Simulation summary

formula & system & theory & remark & oxygen-17 quadrupolar coupling C_Q [MHz] \\
\hline
glassy InGaZnO$_{4}$ & O atom (bonded to 2 In, 1 Ga and 1 Zn; 3.21 Å from the defect) at interstitial H (charge -1; as a hydroxyl; nearest metals Ga at 2.4 Å, Ga at 2.5 Å, Ga at 2.7 Å, In at 2.8 Å and Ga at 2.9 Å) & LAK on r2SCAN geometries & such values missed their lab check; a learned potential made the glass; it may ionize in a larger cell; metals trap two of the electrons, and in HSE06 such forms are almost never as stable as charge +1; the sign means little, as η is near 1 & 1.93 \\